Calculated properties

ZrNi5As in P4/mmm by HISS -> density of states within about 0.4 eV of the Fermi energy 0.299 states/eV per atom
VSe5 in #63 by rVV10 (remark: doubtful: the k-mesh, or the interpolation on it, may be too coarse) -> density of states within about 0.4 eV of the Fermi energy 0.271 states/eV per atom
AlB2-type VB2 in P6/mmm, Te substituting for B, 2.08% Te by HSE06 -> density of states within about 0.4 eV of the Fermi energy 0.310 states/eV per atom
TiRh4Zn2Al in #123, Ta_{Ti}, substituted fraction x = 1/4 by PBEsol -> density of states within about 0.4 eV of the Fermi energy 0.227 states/eV per atom
Mn3Ge in #194, In_{Ge}, 25% In-doped by optB86b-vdW -> density of states within about 0.4 eV of the Fermi energy 1.294 states/eV per atom, spin polarisation near the Fermi level 40.42 %, net spin magnetic moment per cell 16.51 Bohr magnetons, maximum spin magnetic moment on a single atom 1.430 Bohr magnetons
Ca2Pd3AuGa4 in #21 by r2SCAN (remark: doubtful: it relaxed to a cell whose proportions differ from the given one's by over 8%) -> density of states within about 0.4 eV of the Fermi energy 0.438 states/eV per atom
NiV2S4 in #2, Cd_{V}, substituted fraction x = 1/10 by r2SCAN+SOC -> density of states within about 0.4 eV of the Fermi energy 0.660 states/eV per atom
AgCuNiSn in #166 by r2SCAN+rVV10 -> density of states within about 0.4 eV of the Fermi energy 0.399 states/eV per atom
YRh2PtB in #10, La_{Y}, substituted fraction x = 1/6 by PBEsol -> density of states within about 0.4 eV of the Fermi energy 0.151 states/eV per atom
Ba4PtAg2 in P-1 by r2SCAN+D3(BJ) -> density of states within about 0.4 eV of the Fermi energy 0.594 states/eV per atom
MgPtPdAg in #47, neutral Mg_{Pt}, cell size N_atoms = 32 by MS1 -> density of states within about 0.4 eV of the Fermi energy 0.356 states/eV per atom
KNa2NiO2 in I4/mmm by r2SCAN (remark: doubtful: the average over energy may be far from the value at the Fermi level itself, and can even change the other way) -> density of states within about 0.4 eV of the Fermi energy 0.452 states/eV per atom
TiTa4NbC6 in P3m1, neutral Ta vacancy (site 3 of 4), 48-atom cell by PBEsol -> density of states within about 0.4 eV of the Fermi energy 0.302 states/eV per atom
V3S4 in #176 by HISS -> density of states within about 0.4 eV of the Fermi energy 0.156 states/eV per atom
ordered NbWS2.5Se1.5 in #1, Cl_{Se} (site 1 of 3), substituted fraction x = 1/6 by HISS+SOC -> density of states within about 0.4 eV of the Fermi energy 0.254 states/eV per atom
Ta3Cr5N4 in #99, neutral Va_{Ta} (site 2 of 3), cell size N_atoms = 48 by PBEsol (remark: doubtful) -> density of states within about 0.4 eV of the Fermi energy 0.486 states/eV per atom, spin polarisation near the Fermi level 1.27 %, net spin magnetic moment per cell 6.198 Bohr magnetons, maximum spin magnetic moment on a single atom 1.838 Bohr magnetons
TaTi2Sn2Se10 in #156, neutral Va_{Ti} (site 1 of 2), cell size N_atoms = 45 by HSE06+D3(BJ) -> density of states within about 0.4 eV of the Fermi energy 0.188 states/eV per atom
ordered PtS0.5Se0.75Te0.75 in #6, I_{Te} (site 2 of 3), 16.7% I-doped by rVV10 -> density of states within about 0.4 eV of the Fermi energy 0.366 states/eV per atom
Y4Ir7Ge6 in #229 by MS-PBEl -> density of states within about 0.4 eV of the Fermi energy 0.372 states/eV per atom
Co3Si in #194, Mn_{Co}, substituted fraction x = 1/18 by r2SCAN -> density of states within about 0.4 eV of the Fermi energy 0.903 states/eV per atom, spin polarisation near the Fermi level -57.70 %, net spin magnetic moment per cell 24.45 Bohr magnetons, maximum spin magnetic moment on a single atom 3.075 Bohr magnetons
TaMo3S7Te in #156, neutral Va_{Mo} (site 1 of 3), cell size N_atoms = 36 by r2SCAN+rVV10 -> density of states within about 0.4 eV of the Fermi energy 0.325 states/eV per atom
WRh3 in #194 by TASK -> density of states within about 0.4 eV of the Fermi energy 0.665 states/eV per atom
Ba3Sr in Cmcm, neutral Ba vacancy (next to 8 Ba), 32-atom cell by HSE06 -> density of states within about 0.4 eV of the Fermi energy 1.302 states/eV per atom
La6AlBi in P4/mmm, neutral La vacancy (next to 4 Bi and 8 La), 32-atom cell by MS-B86bl -> density of states within about 0.4 eV of the Fermi energy 1.218 states/eV per atom
ordered IrIn0.2Al0.8 in #123 by r2SCAN -> density of states within about 0.4 eV of the Fermi energy 0.210 states/eV per atom
LaAuAs in #156 by r2SCAN -> density of states within about 0.4 eV of the Fermi energy 0.498 states/eV per atom
Pd2Cu in #139, Fe_{Cu}, substituted fraction x = 1/9 by r2SCAN -> density of states within about 0.4 eV of the Fermi energy 0.903 states/eV per atom, spin polarisation near the Fermi level -9.80 %, maximum spin magnetic moment on a single atom 3.615 Bohr magnetons
Ti7VC4 in #160, neutral Va_{Ti} (site 1 of 3), cell size N_atoms = 24 by LDA -> density of states within about 0.4 eV of the Fermi energy 0.701 states/eV per atom
Ta2NbIn2S6 in #5, neutral S_{i}, cell size N_atoms = 33 by r2SCAN -> density of states within about 0.4 eV of the Fermi energy 0.283 states/eV per atom
Mg2RuPt9 in #123, neutral Va_{Pt} (site 3 of 4), cell size N_atoms = 24 by PBEsol -> density of states within about 0.4 eV of the Fermi energy 0.963 states/eV per atom
Ca2RhPt3Sn4 in #115, neutral Va_{Pt} (4-fold site), cell size N_atoms = 30 by r2SCAN+D3(BJ)+SOC -> density of states within about 0.4 eV of the Fermi energy 0.440 states/eV per atom
PtCu6Zn in #123, neutral Va_{Zn}, cell size N_atoms = 32 by r2SCAN -> density of states within about 0.4 eV of the Fermi energy 0.294 states/eV per atom